{"compound": "Mo2S3Se", "space_group": "P-3m1", "system": "neutral S vacancy (site 1 of 3), 36-atom cell, from the pure elements", "method": "PBE+D3(BJ)", "formation energy E_f [eV]": 3.33}
{"compound": "Sc6CdIn", "space_group": "P-6m2", "system": "neutral Cd self-interstitial, 24-atom host supercell, chemical potentials taken from the elemental phases", "method": "PET-MAD-S 1.6 (machine-learned potential)", "formation energy E_f [eV]": 2.18}
{"compound": "ordered In0.375Ga0.375Al0.25N", "space_group": "Cm", "system": "neutral Ga monovacancy (site 2 of 3), 32-atom host supercell, chemical potentials taken from the elemental phases", "method": "r2SCAN+D3(BJ)-ATM", "remark": "doubtful: it includes the strain energy of another functional's geometry", "formation energy E_f [eV]": 6.83}
{"compound": "Hf3ZrO8", "space_group": "Amm2", "system": "neutral O vacancy (site 1 of 6), 24-atom cell, from the pure elements", "method": "MACE-MPA-0 (machine-learned potential)", "formation energy E_f [eV]": 5.60}
{"compound": "In3Ga4AlP8", "space_group": "Pm", "system": "neutral In vacancy (site 1 of 3), 32-atom cell, from the pure elements", "method": "PBE", "formation energy E_f [eV]": 3.80}
{"compound": "TiSiC2", "space_group": "P3m1", "system": "neutral C monovacancy (next to 3 Si and 1 Ti), 36-atom host supercell, chemical potentials taken from the elemental phases", "method": "PET-OMat-S+D3(BJ) (machine-learned potential)", "formation energy E_f [eV]": 1.70}
{"compound": "β-Sn3N4", "space_group": "P63/m", "system": "neutral N interstitial, 28-atom cell, Sn-rich", "method": "PBEsol", "formation energy E_f [eV]": 0.71}
{"compound": "Co3Al8", "space_group": "C2/m", "system": "neutral Co monovacancy (next to 11 Al and 1 Co), cobalt-rich, 33 atoms/cell", "method": "PBE", "remark": "doubtful: it includes the strain energy of another functional's geometry", "formation energy E_f [eV]": 2.07}
{"compound": "Li6SbAsO8", "space_group": "P2", "system": "neutral Li vacancy (site 4 of 6), 32-atom cell, from the pure elements", "method": "SevenNet-l3i5 (machine-learned potential)", "formation energy E_f [eV]": 3.97}
{"compound": "NiCuAl2", "space_group": "P4/mmm", "system": "neutral Cu monovacancy, 32-atom host supercell, chemical potentials taken from the elemental phases", "method": "PBE", "formation energy E_f [eV]": 0.43}
{"compound": "Ti2NO", "space_group": "R-3m", "system": "neutral N interstitial, 28-atom cell, from the pure elements", "method": "PET-OMAD-S (machine-learned potential)", "formation energy E_f [eV]": 2.29}
{"compound": "1T-HfS2", "space_group": "P-3m1", "system": "neutral S interstitial, 27-atom cell, S-rich", "method": "PBE+rVV10L", "remark": "doubtful: it includes the strain energy of another functional's geometry", "formation energy E_f [eV]": 1.79}
{"compound": "ordered TiGe0.25Si1.75", "space_group": "C2", "system": "neutral antisite Ge on the Ti sublattice (site 1 of 3), 24-atom host supercell, chemical potentials taken from the elemental phases", "method": "PBE", "remark": "doubtful: it includes the strain energy of another functional's geometry", "formation energy E_f [eV]": 4.46}
{"compound": "ZrTiNO", "space_group": "R3m", "system": "neutral Zr vacancy, 28-atom cell, from the pure elements", "method": "PBEsol", "formation energy E_f [eV]": 0.99}
{"compound": "MgCu2", "space_group": "Fd-3m", "system": "neutral Mg vacancy, 24-atom cell, Cu-rich", "method": "AM05", "remark": "doubtful: it includes the strain energy of another functional's geometry", "formation energy E_f [eV]": 1.96}
{"compound": "ordered Hf0.5Zr0.5SiO4", "space_group": "I-4m2", "system": "neutral H at an interstitial site, 36-atom host supercell, chemical potentials taken from the elemental phases", "method": "r2SCAN", "formation energy E_f [eV]": 3.30}
{"compound": "Cu", "space_group": "I4/mmm", "system": "neutral Cu vacancy, under -0.8% of biaxial strain in the (001) plane, 27-atom cell, from the pure elements", "method": "PBE", "formation energy E_f [eV]": 1.07, "expt.": "Cu (fcc, Fm-3m): vacancy formation energy = 1.17 eV (differential dilatometry)"}
{"compound": "ordered GeS0.5Te0.5", "space_group": "Pm", "system": "neutral antisite Ge on the S sublattice, 32-atom host supercell, chemical potentials taken from the elemental phases", "method": "LDA", "remark": "doubtful", "formation energy E_f [eV]": 1.52}
{"compound": "MgZn5O6", "space_group": "P3m1", "system": "neutral Zn monovacancy (site 3 of 5), 36-atom host supercell, chemical potentials taken from the elemental phases", "method": "RPBE", "remark": "doubtful: it includes the strain energy of another functional's geometry", "formation energy E_f [eV]": 5.71}
{"compound": "PtSe2", "system": "neutral Pt-on-Se antisite in a sheet, 36-atom cell, Pt-rich", "method": "r2SCAN", "remark": "doubtful: it includes the strain energy of another functional's geometry", "formation energy E_f [eV]": 1.35}
{"compound": "ordered Mg0.5Zn0.5Ag3", "space_group": "P4/mmm", "system": "neutral antisite Zn on the Mg sublattice, 32-atom host supercell, chemical potentials taken from the elemental phases", "method": "r2SCAN", "formation energy E_f [eV]": 0.52}
{"compound": "MnS", "space_group": "R-3m", "system": "neutral B interstitial, 28-atom cell, Mn-rich", "method": "PBEsol", "formation energy E_f [eV]": 2.24}
{"compound": "Zr2NbMoC4", "space_group": "C2/m", "system": "neutral Zr-on-Nb antisite, 32-atom cell, from the pure elements", "method": "PBE", "formation energy E_f [eV]": -0.38}
{"compound": "WTiCAl", "space_group": "R3m", "system": "neutral C vacancy, 28-atom cell, from the pure elements", "method": "RPBE", "remark": "doubtful: it includes the strain energy of another functional's geometry", "formation energy E_f [eV]": 1.89}
{"compound": "InGa2P3", "space_group": "I-4m2", "system": "neutral Ga monovacancy, 30-atom host supercell, chemical potentials taken from the elemental phases", "method": "LDA", "remark": "doubtful: it includes the strain energy of another functional's geometry", "formation energy E_f [eV]": 4.54}
{"compound": "IrCoAl2", "space_group": "P4/mmm", "system": "neutral antisite Ir on the Al sublattice, 32-atom host supercell, chemical potentials taken from the elemental phases", "method": "PET-OMat-S (machine-learned potential)", "formation energy E_f [eV]": 2.58}
{"compound": "SiSn", "space_group": "Cm", "system": "neutral Si vacancy (site 2 of 5), 30-atom cell, Sn-rich", "method": "PET-OMAD-S (machine-learned potential)", "formation energy E_f [eV]": 2.02}
{"compound": "germanium dioxide", "space_group": "I41/amd", "system": "neutral O monovacancy, germanium-rich, 30 atoms/cell", "method": "PET-OMat-S (machine-learned potential)", "formation energy E_f [eV]": 1.82}
{"compound": "TiSn3S4Te4", "space_group": "R3m", "system": "neutral S monovacancy (next to 3 Sn), 24-atom host supercell, chemical potentials taken from the elemental phases", "method": "PBEsol", "formation energy E_f [eV]": 1.23}
{"compound": "NbSiC2", "space_group": "P63mc", "system": "neutral antisite C on the Si sublattice, 32-atom host supercell, chemical potentials taken from the elemental phases", "method": "PET-MAD-S 1.6 (machine-learned potential)", "formation energy E_f [eV]": 4.86}
{"compound": "ordered LiGaSi0.5Ge0.5", "space_group": "P-4m2", "system": "neutral Si monovacancy, 24-atom host supercell, chemical potentials taken from the elemental phases", "method": "PBEsol", "formation energy E_f [eV]": 1.40}
{"compound": "Bi2Se", "space_group": "P-3m1", "system": "neutral Se monovacancy (6-fold site), selenium-rich, 36 atoms/cell", "method": "PBEsol", "formation energy E_f [eV]": 1.05}